When Ba on Hf's site next to Nb on Hf's site in monoclinic HfO2 in P21/c (charge -2, spin 1/2, about C1 symmetry, nucleus: Ba with 7 O at 2.37 to 2.59 Å, part of the defect, 3.34 Å from the atom with the most spin) is calculated with DD-PBE0 on HSE06 geometries (remark: the isotropic part lacks core polarization), the isotropic ¹³⁷Ba hyperfine coupling a is -2.47 MHz and the axial ¹³⁷Ba hyperfine coupling b (A∥ = a + 2b) is 0.40 MHz.